crystal	space group	case	functional	result
magnesium hafnium oxide Mg2HfO4	I4_1/amd, #141	neutral vacancy on the O sublattice, 28-site supercell	HSE	mean outward shift of the defect site's first shell of neighbours 0.042 Å; largest shift of a host atom 0.083 Å
KBiSTe	R3m, #160	-	HSE	theoretical widest gap near the Fermi level 2.018 eV; theoretical gap between filled and empty levels 2.018 eV